Computed values

With r2SCAN on HSE06 geometries, we obtain for a Ta_Hf-Mg_Hf pair in o-hafnium oxide [Pca2₁] (charge 0, spin 1/2, about C1 symmetry, nucleus: O with 3 Hf at 2.05 to 2.15 Å, 2.76 Å from the atom with the most spin) (remark: this charge is never the stable one; the electron may be partly the host's own; in a test radical the isotropic part was over 25% off the all-electron value) an isotropic ¹⁷O hyperfine coupling a of -6.03 MHz and an axial ¹⁷O hyperfine coupling b (A∥ = a + 2b) of -4.85 MHz. With PBEsol on HSE06 geometries, we obtain for a Si_Al-Si_Al pair in theta-alumina (charge -1, spin 1/2, on the Al site with 4 O at a mean 1.77 Å and the Al site with 6 O at a mean 1.93 Å, about Cs symmetry, nucleus: O with 4 Al at 1.82 to 2.00 Å, 3.71 Å from the atom with the most spin, mean of 2 alike) (remark: this charge is never the stable one) an isotropic ¹⁷O hyperfine coupling a of -35.3 MHz, an axial ¹⁷O hyperfine coupling b (A∥ = a + 2b) of -3.19 MHz, a quadrupole coupling eQVzz/h of ¹⁷O of -0.94 MHz and a net spin on the atom (in its Voronoi cell) of 0.033 electrons.